First-principles data

Si vacancy with added H near the interface of nitrided SiO2 on 4H-SiC(11-20), distance 2.2 Å from interface 1 into 4H-SiC / DFT-HSE06 (remark: one site in one model; a metastable level; the passivant doesn't stay bonded at the defect; the defect moves or rebonds away from this site; includes a wider rearrangement of the stack; its depth differs with its charge; this method missed its lab check) / thermodynamic transition level ε(+2/+1) relative to the 4H-SiC valence band maximum: 1.27 eV